Simulation summary

Within harmonic transition-state theory on rev-vdW-DF2, the elementary step (CH3)3CNH2* → (CH3)3CNH* + H* on F-covered Mo(110) with 10.7 preadsorbed F atoms per nm² (1.12 nm² cell) (remark: this method missed its lab check on clean surfaces' barriers; the layer rearranges into a higher form than its reference, and a lower one may exist; the layer has a lower arrangement that the search missed; may be too fast, as any rise to the separated fragments isn't counted) is found to have a log10 of the forward rate constant in s⁻¹ (200 °C) of 2.8, a log10 of the forward rate constant in s⁻¹ (300 °C) of 4.5 and a log10 of the forward rate constant in s⁻¹ (400 °C) of 5.7. Within harmonic transition-state theory on optB88-vdW//rev-vdW-DF2, the elementary step CH3C(O)2CHC(C)O* + * → CH3C(O)2CHCO* + C* on Ir(100) (remark: the same calculation in rev-vdW-DF2 missed its lab check on barriers) is found to have a log10 of the forward rate constant in s⁻¹ (200 °C) of 3.1, a log10 of the forward rate constant in s⁻¹ (300 °C) of 5.0, a log10 of the forward rate constant in s⁻¹ (400 °C) of 6.3 and a log10 of the backward rate constant in s⁻¹ (300 °C, per site at unit coverages) of -0.3. Within harmonic transition-state theory on RPBE//rev-vdW-DF2, MoF5(a) → MoF4(a) + F(a) on Si-terminated Mo3Si(110) predosed to a coverage of 14.8 H atoms/nm² (1.35 nm² cell) (remark: the layer rearranges into a higher form than its reference, and a lower one may exist; it may split as it lands; may be too fast, as any rise to the separated fragments isn't counted; further bonds break past the saddle) is found to have a log10 of the forward rate constant in s⁻¹ (200 °C) of 10.0, a log10 of the forward rate constant in s⁻¹ (300 °C) of 10.5 and a log10 of the forward rate constant in s⁻¹ (400 °C) of 10.9. Within harmonic transition-state theory on rev-vdW-DF2, the reaction AlH3(N(CH3)3)* → AlH2(N(CH3)3)* + H* on Al/Ir-terminated IrAl(110) precovered with 2.9 PF3 per nm² (1.02 nm² cell) (remark: this method missed its lab check on clean surfaces' barriers; a bond is so stretched that an adsorbate may be little more than its pieces; it may split as it lands; may be too fast, as any rise to the separated fragments isn't counted) is found to have a log10 of the forward rate constant in s⁻¹ (200 °C) of 11.1, a log10 of the forward rate constant in s⁻¹ (300 °C) of 11.4 and a log10 of the forward rate constant in s⁻¹ (400 °C) of 11.6. the reaction SiHCl3* → SiCl3* + H* on Si-terminated tetragonal MoSi2(112) precovered with 2.4 (CH3)3CN per nm² (1.65 nm² cell) was studied in harmonic transition-state theory on optB88-vdW//rev-vdW-DF2 (remark: the same calculation in rev-vdW-DF2 missed its lab check on clean surfaces' barriers; the barrier may be too low, as DFT didn't follow the whole path; may be too fast, as any rise to the separated fragments isn't counted), where its log10 of the forward rate constant in s⁻¹ (200 °C) equals 7.6, its log10 of the forward rate constant in s⁻¹ (300 °C) equals 8.5, its log10 of the forward rate constant in s⁻¹ (400 °C) equals 9.2 and its log10 of the reaction probability per collision from the gas (300 °C, if the layer doesn't block it) equals -3.3. Within harmonic transition-state theory on rev-vdW-DF2, the dissociation of adsorbed AlH(CH3)2 into adsorbed Al(CH3)2 and H on Al/Rh-terminated RhAl(110) with 15.8 preadsorbed Al atoms per nm² (1.01 nm² cell) (remark: this method missed its lab check on clean surfaces' barriers; the surface itself rearranges) is found to have a log10 of the forward rate constant in s⁻¹ (200 °C) of 10.2, a log10 of the forward rate constant in s⁻¹ (300 °C) of 10.8, a log10 of the forward rate constant in s⁻¹ (400 °C) of 11.2, a log10 of the backward rate constant in s⁻¹ (300 °C, per site at unit coverages) of 12.7 and a log10 of the reaction probability per collision from the gas (300 °C) of 0.0. Within harmonic transition-state theory on rev-vdW-DF2, Si3H8* scission to SiH3SiH2SiH2* + H* on Si-terminated IrSi (011) (axis convention b < a < c) precovered by 5.1 F nm⁻² (1.57 nm² cell) (remark: this method missed its lab check on clean surfaces' barriers; an adsorbed state may be short-lived; it may split as it lands) is found to have a log10 of the forward rate constant in s⁻¹ (200 °C) of 10.5, a log10 of the forward rate constant in s⁻¹ (300 °C) of 10.9 and a log10 of the forward rate constant in s⁻¹ (400 °C) of 11.1. the reaction RuCp2* → Ru(Cp)* + (Cp)* on Ru(10-15) precovered with 8.9 CO per nm² (1.69 nm² cell) was studied in harmonic transition-state theory on r2SCAN+rVV10//rev-vdW-DF2 (remark: the same calculation in rev-vdW-DF2 missed its lab check on clean surfaces' barriers; an adsorbate's ring lies on the surface, and has nearly left its metal; the saddle has no imaginary mode on a rigid slab; may be too fast, as any rise to the separated fragments isn't counted), where its log10 of the forward rate constant in s⁻¹ (200 °C) equals 1.0, its log10 of the forward rate constant in s⁻¹ (300 °C) equals 3.0 and its log10 of the forward rate constant in s⁻¹ (400 °C) equals 4.4. the reaction SiH2Cl2* → SiH2Cl* + Cl* on Ni/Si-terminated NiSi(111) precovered with 1.9 dmap per nm² (1.54 nm² cell, dmap: 1-dimethylamino-2-propoxide) was studied in harmonic transition-state theory on rev-vdW-DF2 (remark: this method missed its lab check on clean surfaces' barriers; an adsorbed state may be short-lived; only a state on top of the layer, and a chemisorbed one may have been missed; the layer has a lower arrangement that the search missed; the barrier may be too high, as the path starts above the reactants' lowest state; only an estimate, as no saddle converged), where its log10 of the forward rate constant in s⁻¹ (200 °C) equals 6.8, its log10 of the forward rate constant in s⁻¹ (300 °C) equals 7.6 and its log10 of the forward rate constant in s⁻¹ (400 °C) equals 8.3. Within harmonic transition-state theory on rev-vdW-DF2, the reaction Hf(NH2)F3* → Hf(HF)(NH)F2* on Hf/N-terminated HfN(100) (remark: this method missed its lab check on barriers; probably too high; no saddle, and the path may rise further) is found to have a log10 of the forward rate constant in s⁻¹ (200 °C) of -15.9, a log10 of the forward rate constant in s⁻¹ (300 °C) of -10.5, a log10 of the forward rate constant in s⁻¹ (400 °C) of -6.7 and a log10 of the backward rate constant in s⁻¹ (300 °C) of 12.2. Within harmonic transition-state theory on optB88-vdW//rev-vdW-DF2, the elementary step RhH(CO)4* → Rh(CO)4* + H* on O-covered Rh(111) with 7.9 preadsorbed O atoms per nm² (1.01 nm² cell) (remark: the same calculation in rev-vdW-DF2 missed its lab check on clean surfaces' barriers; a ligand is bound by another atom than usual; the layer rearranges into a higher form than its reference, and a lower one may exist; an adsorbed state may be short-lived; it may split as it lands; the search may have missed a lower arrangement of the layer; the saddle is mainly another motion than the bond's breaking; may be too fast, as any rise to the separated fragments isn't counted) is found to have a log10 of the forward rate constant in s⁻¹ (200 °C) of 13.0, a log10 of the forward rate constant in s⁻¹ (300 °C) of 13.1 and a log10 of the forward rate constant in s⁻¹ (400 °C) of 13.1. Within harmonic transition-state theory on r2SCAN+rVV10//rev-vdW-DF2, the reaction HfCp2Cl2* → Hf(cyclo[CCHCHCHCH])CpCl2* + H* on Si-terminated HfSi(210) (axes b < c < a) (remark: the same calculation in rev-vdW-DF2 missed its lab check on barriers) is found to have a log10 of the forward rate constant in s⁻¹ (200 °C) of 5.8, a log10 of the forward rate constant in s⁻¹ (300 °C) of 7.0, a log10 of the forward rate constant in s⁻¹ (400 °C) of 7.8 and a log10 of the reaction probability per collision from the gas (300 °C) of 0.0. Within harmonic transition-state theory on rev-vdW-DF2, the reaction Ni(CH2CHCH2)(Cp)* → Ni(Cp)* + CH2CHCH2* on Si-terminated NiSi2(111) precovered with 15.6 Ni per nm² (1.15 nm² cell) (remark: this method missed its lab check on clean surfaces' barriers; DFT didn't follow the whole path) is found to have a log10 of the forward rate constant in s⁻¹ (200 °C) of 5.4, a log10 of the forward rate constant in s⁻¹ (300 °C) of 6.8, a log10 of the forward rate constant in s⁻¹ (400 °C) of 7.8, a log10 of the backward rate constant in s⁻¹ (300 °C, per site at unit coverages) of 3.9 and a log10 of the reaction probability per collision from the gas (300 °C) of 0.0. the reaction Zr(CH3CH(CH2)CH3)CpCl2* → Zr(CH3C(CH2)CH3)CpCl2* + H* on Al-terminated D023-ZrAl3(110) was studied in harmonic transition-state theory on rev-vdW-DF2 (remark: this method missed its lab check on barriers; the barrier may be too low, as DFT didn't follow the whole path), where its log10 of the forward rate constant in s⁻¹ (200 °C) equals 8.9, its log10 of the forward rate constant in s⁻¹ (300 °C) equals 9.6 and its log10 of the forward rate constant in s⁻¹ (400 °C) equals 10.1. Within harmonic transition-state theory on r2SCAN+rVV10//rev-vdW-DF2, the reaction Cu(hfac)(cod)* → Cu(CF3C(O)CC(CF3)O)(cod)* + H* on Al/Cu-terminated η2-CuAl(001) (axes b < c < a) (cod: 1,5-cyclooctadiene, hfac: hexafluoroacetylacetonate) (remark: the same calculation in rev-vdW-DF2 missed its lab check on barriers; an adsorbed state has a lower form, perhaps behind a barrier; it probably has a faster way to split) is found to have a log10 of the forward rate constant in s⁻¹ (200 °C) of -10.7, a log10 of the forward rate constant in s⁻¹ (300 °C) of -6.5 and a log10 of the forward rate constant in s⁻¹ (400 °C) of -3.5. Within harmonic transition-state theory on optB88-vdW//rev-vdW-DF2, dissociation of adsorbed SiCl4 into SiCl3* and Cl* on the Ru/Si-terminated (110) surface of CsCl-type RuSi at an O precoverage of 12.3 nm⁻² (0.97 nm² cell) (remark: the same calculation in rev-vdW-DF2 missed its lab check on clean surfaces' barriers; the surface itself rearranges; the layer rearranges into a lower form than its reference; an adsorbed state may be short-lived; the layer has a lower arrangement that the search missed; counts from the reactant's rearranged layer; the search may have missed a lower arrangement of the layer; may include a further rebuilding of the surface; only an estimate, as no saddle converged; may be too fast, as any rise to the separated fragments isn't counted; DFT didn't follow the whole path) is found to have a log10 of the forward rate constant in s⁻¹ (200 °C) of -9.7, a log10 of the forward rate constant in s⁻¹ (300 °C) of -5.7 and a log10 of the forward rate constant in s⁻¹ (400 °C) of -3.0.